Simulation summary

A Ta interstitial (Ta_i) in diamond cubic elemental silicon (in its lowest form at each charge) was studied in HSE06, where its triply degenerate eigenvalue of the elastic dipole tensor (q = -1, E_F = E_v, > 0 for dilatation of the crystal) equals 2.3 eV.

P on Si's site next to interstitial H in 3C-SiC [F-43m] (in its lowest form at each charge) was studied in HSE06 (remark: not checked against measurements), where its principal value of the isotropic elastic dipole tensor, P, for q = 0 (positive = expansive) equals -0.6 eV.

Within RPBE, W on Pt's site in Pt [Fm-3m] (remark: the same calculation in PBEsol missed its lab check) is found to have an isotropic elastic dipole (positive for lattice expansion) of -0.4 eV.

Within r2SCAN, Ru on Al's site in B2 RuAl [Pm-3m] (remark: not checked against measurements) is found to have an isotropic elastic dipole (positive for lattice expansion) of 3.4 eV.

Interstitial K in diamond-cubic Ge [Fd-3m] (in the lowest form on its migration path) was studied in PBEsol (remark: the same calculation in r2SCAN missed its lab check), where its triply degenerate eigenvalue of the elastic dipole tensor (q = +1, E_F = E_v, > 0 for dilatation of the crystal) equals 13.2 eV.

Ni-site Li (Li_Ni) in beta-nickel monoaluminide was studied in PBEsol (remark: not checked against measurements), where its isotropic elastic dipole (positive for lattice expansion) equals 2.7 eV.

Ni-site Li (Li_Ni) in fluorite-type nickel disilicide was studied in r2SCAN (remark: not checked against measurements), where its isotropic elastic dipole (positive for lattice expansion) equals 4.6 eV.

Within r2SCAN, a F interstitial (F_i) in 3C-gallium monophosphide (in the lowest form on its migration path) (remark: not checked against measurements) is found to have a triply degenerate eigenvalue of the elastic dipole tensor (q = -1, E_F = E_v, > 0 for dilatation of the crystal) of 3.6 eV.

Ta-site Ti (Ti_Ta) in rock-salt tantalum(IV) carbide [Fm-3m, No. 225] was studied in PBEsol (remark: not checked against measurements), where its isotropic elastic dipole (positive for lattice expansion) equals -3.9 eV.

P on a lattice site (P_Ag) in fcc metallic silver was studied in r2SCAN (remark: the same calculation in PBEsol missed its lab check), where its isotropic elastic dipole (positive for lattice expansion) equals -0.9 eV.

Zn-site Na (Na_Zn) in zinc-blende ZnS (in its lowest form at each charge) was studied in DD-r²SCAN (remark: not checked against measurements), where its triply degenerate eigenvalue of the elastic dipole tensor (q = -1, E_F = E_v, > 0 for dilatation of the crystal) equals 5.6 eV.

Zr on Sc's site in L12 Al3Sc [Pm-3m] was studied in RPBE (remark: not checked against measurements), where its isotropic elastic dipole (positive for lattice expansion) equals -0.3 eV.

Ti on a lattice site (Ti_Rh) in fcc metallic rhodium was studied in r2SCAN (remark: the same calculation in PBEsol missed its lab check), where its isotropic elastic dipole (positive for lattice expansion) equals 2.0 eV.

Ag on a lattice site (Ag_Au) in Au (gold) [Fm-3m, No. 225] was studied in r2SCAN (remark: the same calculation in PBEsol missed its lab check), where its isotropic elastic dipole (positive for lattice expansion) equals -0.3 eV.

Ag on Mg's site in MgO [Fm-3m] (in its lowest form at each charge) was studied in HSE06 (remark: not checked against measurements), where its triply degenerate eigenvalue of the elastic dipole tensor (q = -1, E_F = E_v, > 0 for dilatation of the crystal) equals 12.5 eV.

Within PBEsol, Ag on a lattice site (Ag_Nb) in body-centered cubic columbium (remark: this method missed its lab check) is found to have an isotropic elastic dipole (positive for lattice expansion) of -1.2 eV.